Calculated properties

| Formula | Case | Theory | Remark | Result |
|---|---|---|---|---|
| amorphous InGaZnO_x (In/Ga/Zn molar ratio 2/3/1) | In atom (bonded to 6 O; 3.26 Å from the defect) at interstitial H (charge -1; as H on metal; nearest metals Ga at 1.9 Å, Ga at 2.0 Å, In at 2.0 Å, Zn at 2.6 Å and In at 3.3 Å) | DFT-r2SCAN | not checked against measurements; a learned potential made the glass; usually not the lowest form at this charge; without the cell's charged background, about 0.2 eV higher per unit of positive charge; with the core hole its sign may differ | initial-state In 1s binding-energy shift (relative to its element's mean in the defect-free film) 0.07 eV; initial-state In 1s binding-energy shift (relative to the same atom without the defect) 0.03 eV |
| amorphous V3Si (a-V3Si) | melt-quenched, begun with parallel moments | DFT-PBEsol | a learned potential made the glass | shortest distance from Si to the nearest Si 2.24 Å; shortest distance from Si to the nearest V 2.27 Å; shortest distance from V to the nearest V 2.24 Å |
| amorphous Ga-Zn oxide (Ga:Zn = 1:1) | O atom (of a hydroxyl; neighbours Ga at 2.02 Å (which has 6 O), Zn at 2.11 Å (3 O), Zn at 2.12 Å (4 O); H at 0.983 Å; 0.98 Å from the defect) at interstitial H (charge -1; as a hydroxyl; nearest metals Zn at 2.2 Å, Zn at 2.3 Å, Ga at 2.4 Å, Ga at 2.5 Å and Zn at 2.6 Å) | LAK on r2SCAN geometries | such values missed their lab check; a learned potential made the glass; metals trap two of the electrons; includes a lasting rearrangement of the glass; the sign means little, as η is near 1 | quadrupole coupling C_Q of ¹⁷O 5.12 MHz; field-gradient asymmetry η 0.97 |
| CHCHC* → CHC* + CH* on the Si-terminated HfSi(210) surface (b < c < a) | - | harmonic transition-state theory on rev-vdW-DF2 | this method missed its lab check on barriers | log10 of the forward rate constant in s⁻¹ (200 °C) -3.4; log10 of the forward rate constant in s⁻¹ (300 °C) -0.3; log10 of the forward rate constant in s⁻¹ (400 °C) 1.8; log10 of the backward rate constant in s⁻¹ (300 °C, per site at unit coverages) 4.6 |
| β-Si3N4(0001) with 6.0 NH2 and 6.0 NH per nm² | reaction N-SiH2(NEt2)* + NH2 → N-SiH2(NEtCHMe)* + NH3 (hydrogen abstraction by a radical; following N-H* + SiH2(NEt2)2 → N-SiH2(NEt2)* + HNEt2; the grafted Si is bonded to one NH of the surface), 1.50 nm² cell | HSE06-D3(BJ)//r2SCAN+rVV10 with a CCSD(T) cluster correction | not checked against measurements; no other adsorption site was searched | adsorption energy before reaction (negative if bound) 0.03 eV |
| HCN* → CN* + H* on the Al-terminated D0₂₃ ZrAl3(110) surface | - | RPBE//rev-vdW-DF2 | not checked against measurements | reaction energy (each species adsorbed separately) 0.06 eV |
| hydroxylated m-ZrO2(-111) at a bridging OH coverage of 4.5 nm⁻² | B atom (in BCl2; bonded to 2 Cl, and to 2 O of the surface) of the adsorbed product of the step O-H* + BCl3 → O-BCl2* + HCl, coverage 0.75 per nm² | r2SCAN on r2SCAN+rVV10 geometries | the product may have lower forms | Bader charge of B (ground state) 2.21 e; Bader charge of B (with the core hole, counting its charge) 1.48 e; adsorbate's gain of Bader electrons with the core hole (which overstates the charge transfer) 0.86 |
| titanium-doped 4H-SiC (P6_3mc) containing 1.3×10²¹ cm⁻³ of substitutional Ti_Si (2.78% of that sublattice) | periodic array of neutral dopants, site beside 4 C (quasi-cubic), at the undoped r2SCAN lattice, site symmetry 3m, no spin-orbit coupling | LAK on r2SCAN geometries | not checked against measurements; another form is close in energy, and other methods may prefer it | shift of the valence band edge on doping (aligned at the host's cores) -0.079 eV; spectral weight kept by the valence band edge 95 %; share of the valence band edge on Ti 1.3 %; shift of the conduction band edge on doping (aligned at the host's cores) -0.068 eV; spectral weight kept by the conduction band edge 81 %; share of the conduction band edge on Ti 42 % |
| amorphous InGaZnO_x (In/Ga/Zn molar ratio 1/4/1) | Ga atom (with a share of the trapped electrons; neighbours O at 1.88, 1.90 and 1.91 Å; nearest metal Ga at 2.44 Å; 2.62 Å from the defect) at an O vacancy holding one H (charge -1; as H on metal; the missing O was bonded to 1 In, 2 Ga and 1 Zn; nearest metals Ga at 1.7 Å, Zn at 2.1 Å, In at 2.3 Å, Ga at 2.6 Å and Ga at 3.4 Å) | DFT-r2SCAN | such values missed their lab check; a learned potential made the glass; metals trap two of the electrons, and in HSE06 such forms are almost never as stable as charge +1; includes a lasting rearrangement of the glass | quadrupole coupling C_Q of ⁷¹Ga -16.1 MHz; field-gradient asymmetry η 0.89 |
| intermediate of the gas-phase ligand exchange NbBr5 + Al(N(CH3)2)3 → Nb(N(CH3)2)Br4 + Al(N(CH3)2)2Br | singlet, with both the old and the new bonds | PBE0-D3(BJ)//ωB97X-D3(BJ) | not checked against measurements | enthalpy at 298 K relative to the separated reactants -130.4 kJ/mol |
| surface-hydroxylated m-HfO2(-111) (2.3 OH_t and 2.3 OH_br per nm²) | Cl atom (in Cl5W; bonded to W; Cl-W 2.28 Å; one of 2 alike) of reacted WCl6 (split into Cl5W (on Hf and O) and Cl (on Hf)), coverage 0.76 per nm² | r2SCAN+rVV10 | other products may be lower | height above the adsorbate-free surface's top heavy atom 2.0 Å |
| reaction Rh(EtCp)(cod)* → Rh(EtCp)* + cod* on Rh(211) precovered with 7.9 O per nm² | 1.78 nm² cell, cod: 1,5-cyclooctadiene | rev-vdW-DF2 | this method missed its lab check on clean surfaces' barriers; the layer rearranges into a higher form than its reference, and a lower one may exist; DFT didn't follow the whole path | activation barrier from the adsorbed reactant 1.72 eV; energy of the transition state relative to the gas-phase reactant 0.17 eV |